DFT results

At the RPBE on r2SCAN+rVV10 geometries level, Mg single atom + V_S(top) in free-standing GaS monolayer (remark: not checked against measurements; a trap on the path costs more to leave; from below, a trap on the path costs more to leave) shows a barrier to pass through the sheet from where it lands (from above) of 1.45 eV and a barrier to pass through the sheet from where it lands (from below) of 1.18 eV. At the rev-vdW-DF2 level, SiH$_3$F on Ni/Si-terminated NiSi(111) shows a F-Si bond length within the adsorbate of 1.61 Å and a longest Si-H bond length within the adsorbate of 1.51 Å. At the r2SCAN + T-matrix and Boltzmann transport level, Sb on Si's site in beta-Si3N4 in P63/m (charge -1, Sb relaxed off the site, like an interstitial beside a vacancy, no free-carrier scattering, 1e20 defects/cm³) (remark: this method missed its lab check on dopants that give free carriers; this method makes the pure crystal's conductivity far too high) shows a mean phonon-defect scattering rate from the mass change alone (2 THz) of 1.9 ns⁻¹, a mean phonon-defect scattering rate from the mass change alone (3 THz) of 19 ns⁻¹, a mean phonon-defect scattering rate from the mass change alone (4 THz) of 76 ns⁻¹, a mean phonon-defect scattering rate from the mass change alone (6 THz) of 190 ns⁻¹, a mean phonon-defect scattering rate from the mass change alone (8 THz) of 90 ns⁻¹ and a mean phonon-defect scattering rate from the mass change alone (12 THz) of 66 ns⁻¹. At the rev-vdW-DF2 level, HBr* on Si-terminated TiSi$_2$(021) (C49 phase, cell with a < c < b) (remark: some starts fell apart, so it may be short-lived) shows a zero-point energy change on adsorption of 0.02 eV, a net Bader charge on the adsorbate of -0.08 e, a work function change on adsorption (one adsorbate per 1.36 nm²) of 0.18 eV and a highest harmonic wavenumber of the adsorbate of 1912 cm-1. At the HSE06 on r2SCAN geometries level, an O atom (bonded to 2 In, 1 Ga and 1 Zn; 3.15 Å from the defect) at interstitial H (charge -1; as a hydroxyl; nearest metals Zn at 2.2 Å, In at 2.5 Å, In at 2.7 Å, Ga at 3.3 Å and Ga at 3.3 Å) in amorphous In-Ga-Zn-O (In:Ga:Zn = 3:1:2) (remark: such values missed their lab check; a learned potential made the glass; the structure isn't a minimum in HSE06; it may ionize in a larger cell; metals trap two of the electrons, and in HSE06 such forms are almost never as stable as charge +1; includes a lasting rearrangement of the glass) shows a quadrupole coupling C_Q of ¹⁷O of -1.90 MHz. At the ωB97M-V//ωB97X-D3(BJ) level, the gas-phase dissociative electron attachment e⁻ + Se(OH)(OiPr) → Se(OiPr) + OH⁻ (remark: not checked against measurements) shows a thermochemical threshold energy at 0 K of 1.12 eV. According to rev-vdW-DF2//r2SCAN+rVV10, bis(ethylcyclopentadienyl)ruthenium adsorbed on a full inhibitor layer of HCOOH (bound by HCOOH + OH* → CHO2* + H2O; 4.1 per nm²), less one molecule per cell, on amorphous SiO2 with 4.1 OH per nm² (1.45 nm² cell) (remark: not checked against measurements; one patch of a glass that a learned potential made; the slab has a lower form) has a molecular adsorption energy (negative if bound) of -0.75 eV. At the transition-state theory on r2SCAN+rVV10 level, the reaction [C2H3O2]* + MoO2Cl2 → Cl* + [C2H3O2]MoO2Cl* at a full inhibitor layer of acetic acid (bound by AcOH + OH* → C2H3O2* + H2O; 3.9 per nm²) on a-Ta$_2$O$_5$ (4.7 OH/nm²) (cell footprint 1.27 nm², gas pressure set to 10 Pa) (remark: not checked against measurements; a lower path may exist; from a constrained structure, not a true saddle; in the adsorbed product the ligand only bridges to the surface; one patch of a glass that a learned potential made; the reference layer relaxed to a lower form; the slab has a lower form; the top may be a constrained point on the way into the layer; with estimated vibrations) shows a log10 of the reverse rate constant in s⁻¹ (400 °C) of 11.3.